DFT results

crystal & case & functional & remark & IR band intensity per simulation cell (electric field along the surface normal) [km/mol] \\
\hline
α-cristobalite SiO$_2$(101) surface with 2.4 trimethylsiloxy and 2.4 OH groups per nm² & band of the bend of OH bonded to Si (mixed with the Si-O stretch of OH bonded to Si; motion of the slab's own bonds; one mode per cell) at the reacting site before the step O-H* + SiMe3(NMe2) → O-SiMe3* + HNMe2, in-plane cell area of 1.6 nm² & rev-vdW-DF2 & not checked against measurements; one of several forms of this termination; less sure, as it couples to atoms that were held & 93 \\
Si(110) surface with all other sites capped by H & band of the Si-H stretch of SiH bonded to three Si (4 modes per cell) beside the reacting site before the step GaCl3(g) → GaCl2* + Cl* (at two bonded surface atoms (bare Si and bare Si)), in-plane cell area of 1.3 nm² & DFT-PBEsol & not checked against measurements & 30 \\
β-Si3N4(0001) with 6.0 NH2 and 6.0 NH per nm² & band of the bend of NH bonded to two Si (one mode per cell) at the reacting site before the step N-HfCl3* + N2H4 → N-HfCl2(NHNH2)* + HCl (earlier: HfCl4 binds at N-H and loses Cl as HCl), 1.5 nm² cell & DFT-PBEsol & not checked against measurements & 5.4 \\
bare ruthenium (0001) substrate & band of the rock of CH2 bonded to O and Ru (mixed with the twist of CH2 bonded to O and Ru; one mode per cell) at the reacting site after the step OMe* → H2C=O* + H* (earlier: OMe is adsorbed alone), in-plane cell area of 1.0 nm² & DFT-PBEsol & not checked against measurements; the product may have lower forms & 0.0 \\
a-HfO$_2$ with 6.7 surface OH sites per nm² & band of the bend of OH bonded to two Hf (the highest in wavenumber of 3 such; one mode per cell) at the reacting site before the step O-H* + SiMe3(NMe2) → O-SiMe3* + HNMe2, in-plane cell area of 1.2 nm² & r2SCAN+rVV10 & not checked against measurements; one small patch, and a learned potential made the glass & 8.0 \\
bare molybdenum (110) substrate & band of the bend of NH bonded to two Mo and N (the higher in wavenumber of 2 such; one mode per cell) at the reacting site after the step N2H4 → NHNH2* + H* (N2H4 dissociates at a bond to H), in-plane cell area of 1.1 nm² & DFT-PBEsol & not checked against measurements; the product may have lower forms & 0.0 \\